Computed values

According to HSE06, tetragonal UAg2O4 (space group I4/mmm) has a calculated electronic band gap of 2.56 eV.
At the optB88-vdW level, tetragonal Cu2Mg2Sr (space group I4/mmm) shows an average volume per atom of 22.0 Å3/atom.
At the SevenNet-l3i5 (machine-learned potential) level, tetragonal Ir2ZrCa (space group P4/mmm) shows an average volume per atom of 19.7 Å3/atom.
According to PET-OMAD-S (machine-learned potential), orthorhombic Si2CSn (space group Fmm2) (+3% biaxial strain in the (010) plane) has an average volume per atom of 19.2 Å3/atom.